DFT results

When tris(cyclopentadienyl)lanthanum adsorbed on amorphous SiO2 with 4.1 OH per nm² (1.45 nm² cell) is calculated with transition-state theory on optB88-vdW//r2SCAN+rVV10 (remark: not checked against measurements; one patch of a glass that a learned potential made; the slab has a lower form), the Arrhenius activation energy for molecular desorption (250 °C) is 1.64 eV, the log10 of the rate coefficient for molecular desorption in s⁻¹ at 150 °C is -1.6, the log10 of the rate coefficient for molecular desorption in s⁻¹ at 250 °C is 2.2, the log10 of the rate coefficient for molecular desorption in s⁻¹ at 350 °C is 4.7 and the log10 of the rate coefficient for molecular desorption in s⁻¹ at 450 °C is 6.5.
We ran rev-vdW-DF2 on Ru(acac)2(CO)2 adsorbed on Al-terminated RuAl(100) (acac: acetylacetonate) and found that its ΔZPVE on adsorption is -0.06 eV, its net Bader charge of the adsorbate is -3.47 e, its ΔWF on adsorption, 1.61 nm² per adsorbate is 0.40 eV and its highest adsorbate normal-mode frequency (harmonic approximation) is 3080 1/cm.
When the gas-phase ion-pair formation e⁻ + Co(SiCl3)(CO) → Co(SiCl3)⁻ + CO⁺ + e⁻ is calculated with r2SCAN-D4//ωB97X-D3(BJ) (remark: not checked against measurements; a ground state's spin is unsure), the thermodynamic energy threshold E_thr at 0 K is 13.88 eV.
When Bi_5 cluster on bare TaN(100) with a distorted cubic structure of the substrate (most stable structure located, not reacted with the substrate) is calculated with r2SCAN+rVV10 (remark: this method missed its lab check; a larger cell may hold a lower, longer shape; the slab's magnetism may be an artefact; a soft, vacancy-free slab, unlike the real crystal), the Eb/n relative to isolated adatoms (positive = attractive) is 0.34 eV, the E_detach (one atom to an isolated adatom) is 0.12 eV, the E_bind per atom, free-atom reference (positive = stable) is 3.03 eV and the ΔE of fission into supported clusters of size 3 and 2 is 0.03 eV.
We ran LDA on r2SCAN+rVV10 geometries on a free-standing (100) film of 12 cation layers cut from polar orthorhombic (Pca21) HfO2 (polar axis c, bare) (remark: not checked against measurements) and found that its γ_surf (mean of both faces) is 1.92 J/m2, its excess energy over the monoclinic bulk crystal (space group P21/c) is 300.6 meV per cation, its E_rel of the parent crystal (reference: bulk monoclinic P21/c) is 48.6 meV per cation and its magnitude of the vacuum potential step across the slab is 0.00 eV.
We ran DFT-r2SCAN on an O atom (bonded to 1 In, 2 Ga and 1 Zn; to 1 In, 1 Ga and 1 Zn without the defect; 3.31 Å from the defect) at interstitial H (charge +1; as a hydroxyl; nearest metals Ga at 2.5 Å, In at 2.7 Å, Zn at 3.0 Å, In at 3.2 Å and Ga at 3.6 Å) in InGaZnO4 (amorphous, quench rate = 270 K/ps) (remark: such values missed their lab check; a learned potential made the glass) and found that its ¹⁷O quadrupole coupling constant (C_Q) is -4.39 MHz and its EFG tensor asymmetry is 0.87.
When the ligand transfer F* + HCl → Cl* + HF, which hands Cl to the added Al atom (originally bonded to 5 F) on (01-12) face of α-AlF3 after addition of one AlF3 formula unit (lateral cell area of 1.92 nm²) is calculated with rev-vdW-DF2//r2SCAN+rVV10 (remark: r2SCAN+rVV10 missed its lab check on barriers; a higher saddle may lie on the way; the barrier may be largely the molecule's release from another site), the activation energy from the adsorbed state is 1.49 eV, the transition-state energy vs. reactants at infinite separation is 0.58 eV and the barrier for the reverse step, starting from the adsorbed products is 0.46 eV.
We ran transition-state theory on PBEsol on a single Co adatom on Pd(111) (remark: the same calculation in r2SCAN+rVV10 missed its lab check on barriers) and found that its hopping rate per path in the easiest direction at 25 °C is 4.5e+09 s⁻¹, its hopping rate per path in the easiest direction at 100 °C is 1.7e+10 s⁻¹ and its hopping rate per path in the easiest direction at 250 °C is 7.5e+10 s⁻¹.
When Sn(OH)4(H2O)2 + C2H8O7P2 = Sn(C2H6O7P2)(OH)2(H2O)2 + 2 H2O (aqueous) (ligand, in any protonation state: 1-hydroxyethane-1,1-diphosphonate) is calculated with r2SCAN-D4/SMD//B3LYP-D4 with 12 explicit outer waters (remark: not checked against measurements, and ωB97M-V/SMD's mean absolute error on binding constants is 1.8 log units), the log_10 K (25 °C) is 3.9.
We ran ωB97M(2)//PBE0-D3(BJ) on the gas-phase reaction Hf(vinyl)Cl3 → HfHCl3 + C2H2 (remark: not checked against measurements; the saddle lies below the separated products) and found that its enthalpy of activation at 298 K (one step) is 169.7 kJ mol⁻¹.
When an isolated Cu⁰–Cs⁰ atom pair (lowest-lying state found, unrestricted orbitals) is calculated with scalar-relativistic r2SCAN, the S² expectation value at an internuclear distance of 0.8 Å is 0.00, the S² expectation value at an internuclear distance of 0.9 Å is 0.00, the S² expectation value at an internuclear distance of 1 Å is 0.00, the S² expectation value at an internuclear distance of 1.1 Å is 0.00, the S² expectation value at an internuclear distance of 1.2 Å is 0.00 and the S² expectation value at an internuclear distance of 1.3 Å is 0.00.
When the reaction HfCl4 → HfCl3* + Cl* at a full inhibitor layer of butanethiol (bound by BuSH → C4H9S* + H*; 2.5 per nm²) on pristine TiC(100) (lateral cell area: 1.21 nm²) is calculated with optB88-vdW//r2SCAN+rVV10 (remark: not checked against measurements; an unconfirmed saddle), the ETS − E(separated reactants) is -1.65 eV, the activation barrier from the adsorbed state is 0.88 eV and the ΔETS, inhibited minus uninhibited surface, each at its best site is -0.56 eV.
We ran RPBE//rev-vdW-DF2 on atomic O adlayer on Al/Rh-terminated RhAl(110) (simulation cell of 1.01 nm² in the surface plane) (remark: not checked against measurements; the surface itself rearranges; at best metastable in rev-vdW-DF2; lies above a mixture of thinner and denser layers in rev-vdW-DF2; may be far too high, as forms that rebuild the surface were set aside) and found that its E_f per adsorbate at 13.8 nm⁻² (average, referenced to O2(g)) is -2.03 eV.
When the (110) surface of CoSi2 (unreconstructed fluorite lattice, miscut from (111), terraces capped by a whole Si-Co-Si triple layer, energetically preferred edge in PBEsol with chemical potentials halfway between their limits, 6-coordinate Co as the most undercoordinated atom, bulk stoichiometry preserved) is calculated with LDA on rescaled PBEsol geometries (remark: not checked against measurements), the γ_surf is 2.10 J/m2.
When 2H-MoSe2 (P63/mmc) with Br on 1.56% of the Se sites (5.0×10²⁰ cm⁻³) (bulk layered crystal, periodic array of neutral dopants, at the undoped r2SCAN+rVV10 lattice, no spin-orbit coupling) is calculated with r2SCAN on r2SCAN+rVV10 geometries (remark: not checked against measurements), the change in energy on doping of the lowest level arising from the conduction band edge splitting is -0.083 eV, the lowest-sublevel spectral weight of the split conduction band minimum (CBM) is 58 %, the shift of the second-lowest split CBM level upon doping is -0.018 eV and the spectral weight (split conduction band edge, 2nd-lowest level) is 33 %.
We ran optB88-vdW//rev-vdW-DF2 on splitting of chemisorbed WO2I2 into adsorbed WO2I and an iodine adatom on Si-terminated WSi2(112) with the tetragonal structure (remark: the same calculation in rev-vdW-DF2 missed its lab check; the saddle is mainly another motion than the bond's breaking) and found that its transition-state energy referenced to the vapour-phase reactant is -2.94 eV.
We ran harmonic transition-state theory on optB88-vdW//rev-vdW-DF2 on AlH3F(ads) → AlH3(ads) + F(ads) on Al-terminated Al3Ti(110) (remark: the same calculation in rev-vdW-DF2 missed its lab check on barriers) and found that its base-10 logarithm of the forward reaction rate constant in s⁻¹ at 200 °C is 8.6, its base-10 logarithm of the forward reaction rate constant in s⁻¹ at 300 °C is 9.4, its base-10 logarithm of the forward reaction rate constant in s⁻¹ at 400 °C is 9.9 and its lg(k_rev/s⁻¹) at 300 °C, site-normalised, unit coverages is 11.4.
When TiCl4 adsorbed on fluorinated anatase TiO2(101), with 5.2 terminal F and 5.2 bridging F per nm² (coverage 0.86 per nm², intact) is calculated with RPA+rSE@PBEsol//r2SCAN+rVV10 (remark: not checked against measurements), the E_ads (negative for stable adsorption) is -0.42 eV.
When the reaction Ru(CH3)Cp(CO)2(g) + 6 NH3(g) → Ru(s) + 6 HCN(g) + 2 CO(g) + 10 H2(g) is calculated with ωB97M(2) with measured sublimation enthalpies (remark: the same calculation in ωB97M-V missed its lab check), the reaction enthalpy at 298 K is 11.50 eV.
When the second activated complex in the rupture of the Si–N bond of SiF3–N(SiH3)2 (a cluster mimicking silicon nitride) by HF2⁻ in aqueous medium (3 further explicit waters, etchant at 1 mol/L, associative path; at this point: Si-F forms and H transfer) is calculated with ωB97M-V/SMD//B3LYP-D4, the WBI(Si–N_leaving) is 0.65, the central Si atomic charge (IAO) is 1.96 e, the IAO charge q(N) of the leaving atom is -1.34 e and the Si-F Wiberg bond order (forming bond) is 0.18.
We ran rev-vdW-DF2//r2SCAN+rVV10 on the reaction MoCl5 → MoCl4* + Cl* at a full inhibitor layer of bis(dimethylamino)dimethylsilane (bound by SiMe2(NMe2)2 → SiC4H12N* + C2H6N*; 1.1 per nm²) on bare TiN(100) (1.78 nm² cell) (remark: not checked against measurements; from a constrained structure, not a true saddle; other bonds change too) and found that its ETS − E(separated reactants) is -3.79 eV, its activation barrier from the adsorbed state is -0.27 eV and its ΔETS, inhibited minus uninhibited surface, each at its best site is 1.04 eV.
When the bond-cleaving attack of water, assisted by ethylenediamine (en), on the Si–N bond of the Si3N4 cluster model Si(NH2)3-NHSiH3 in the aqueous phase (1 M etchant, 3 more waters treated explicitly, associative channel) is calculated with ωB97M-V/SMD//B3LYP-D4 (remark: this method missed its lab check; the change with temperature is unreliable; probably overstates the barrier, as another protonated group would leave first; ωB97M-V's Si-N barriers are far below those from measured etch rates), the overall free-energy barrier ΔG‡ (80 °C, largest climb from the reactants or any earlier minimum) is 77.9 kJ mol⁻¹ and the per-bond log10 TST rate (rate in s⁻¹) for 1 M etchant at T = 80 °C is 1.3.
When an isolated pair of neutral Ca and Sb atoms (lowest electronic state found, relative to the separate atoms) is calculated with scalar-relativistic CCSD(T) (remark: not checked against measurements), the interaction energy at a separation of 0.25 Å is 10511.2 eV, the interaction energy at a separation of 0.3 Å is 6892.8 eV, the interaction energy at a separation of 0.35 Å is 4649.2 eV, the interaction energy at a separation of 0.4 Å is 3267.9 eV, the interaction energy at a separation of 0.45 Å is 2376.9 eV and the interaction energy at a separation of 0.5 Å is 1781.7 eV.
When Si_2O≡Si dangling bond near the Si(001)/SiO2 interface (1.2 Å into the Si from interface 1, total charge +1, reaction: Si-H → bare Si + H in a nearby bond) is calculated with HISS (remark: one path at one site in one model; the same calculation in HSE06 missed its lab check), the Ea,rev is 0.59 eV.
When gaseous SeO2(OH)⁺ (singlet, cation of: hydroxodioxoselenium) is calculated with ωB97X-D3(BJ), the shortest distance from the central selenium atom to a ligand oxygen atom is 1.561 Å, the maximum Se–O distance (central atom to ligand) is 1.678 Å, the min ∠O-Se-O is 111 degrees and the max. bond angle O-Se-O is 134 degrees.
When H2O2-mediated Ge–O bond scission in the GeO2 model cluster Ge(OH)2F-OGe(OH)3 in water without cleavage of the etchant's O–O bond (1 M etchant, 3 more waters treated explicitly, associative channel) is calculated with PBE0-D3(BJ)/SMD//B3LYP-D4 (remark: this method missed its lab check), the G_rel of the product complex (25 °C, reference: infinitely separated reactants) is 27.0 kJ mol⁻¹.
We ran ωB97M-V/SMD//B3LYP-D4 on the third transition state in the aqueous cleavage of the Si-N bond of Si(NHSiH3)(OSiH3)(OH)-NHSiH3 (a cluster model of silicon oxynitride) by F⁻ (3 further explicit waters, etchant at 1 mol/L, associative path; at this point: Si-N breaks and H transfer) and found that its WBI(Si–N_leaving) is 0.35, its central Si atomic charge (IAO) is 1.82 e and its IAO charge q(N) of the leaving atom is -0.96 e.
When a Cl atom (bonded to B; one of 3 alike) of intact adsorbed BCl3 on clean Si(100)-p(2×2) surface with asymmetric dimers (surface coverage 0.85 nm⁻²) is calculated with r2SCAN+rVV10 (remark: at best metastable, as a reacted form is lower), the d(Cl–B) is 1.84 Å and the height above the topmost non-hydrogen atom of the adsorbate-free surface is 2.4 Å.
We ran rev-vdW-DF2 on solid Ti(C5Me5)(C7H15N2)(Me)2 (C7H15N2 has SMILES CCN=C[N-]C(C)(C)C) (molecular crystal, SG P21/c, 4 f.u./primitive cell, hypothetical packing from the Zr analog, disordered structure modeled as ordered) (remark: this method missed its lab check on differences between like compounds; this functional's sublimation energies depend on the pseudopotentials) and found that its sublimation energy excluding zero-point and thermal contributions is 128.0 kJ mol⁻¹, its ΔH_sub(298 K) estimated as ΔE_static − 2RT is 123.1 kJ mol⁻¹, its E_coh (relative to isolated molecules at the in-crystal geometry) is 135.1 kJ mol⁻¹ and its energy change on relaxing an isolated molecule from its crystal geometry is -7.1 kJ mol⁻¹.
We ran ωB97M-V/SMD//B3LYP-D4 on the aqueous cleavage of the Ge-Si bond of Ge(SiH3)(OH)2-SiH3 (a cluster model of SiGe) by HF2⁻ (2 further explicit waters, etchant at 1 mol/L, associative path) (remark: this method missed its lab check) and found that its electronic energy of the reactant complex relative to the isolated reactants is -38.3 kJ mol⁻¹, its electronic energy of TS1 (Ge–F bond formation and 3 H transfers) relative to the separated reactants is 11.1 kJ mol⁻¹, its electronic energy of the intermediate (IM, adduct) relative to the separated-reactant asymptote is -21.6 kJ mol⁻¹, its electronic energy of transition state 2, where the germanium–silicon bond breaks and 2 hydrogen transfers occur, relative to infinitely separated reactants is 85.6 kJ mol⁻¹ and its product complex (PC) electronic energy relative to infinitely separated reactants is -89.1 kJ mol⁻¹.
We ran DFT (LDA) on a parallel bilayer of InSe in AbbA AbbA stacking (P = 8 GPa along the layer normal, ABC notation starting at the bottom, uppercase for anion sites) (remark: not checked against measurements) and found that its energy (enthalpy) relative to AbbA BccB stacking is 610.63 meV per unit cell and its interlayer distance between facing atomic planes is 3.081 Å.
When a 5-layer stack of WS2 in AbA CaC BcB CaC AbA stacking (sites labeled bottom to top, uppercase for anions and lowercase for cations) is calculated with optB86b-vdW (remark: not checked against measurements), the interplanar spacing across the van der Waals gap between layers 1 and 2 from the bottom is 3.068 Å, the interplanar spacing across the van der Waals gap between layers 2 and 3 from the bottom is 3.067 Å, the interplanar spacing across the van der Waals gap between layers 3 and 4 from the bottom is 3.067 Å and the interplanar spacing across the van der Waals gap between layers 4 and 5 from the bottom is 3.068 Å.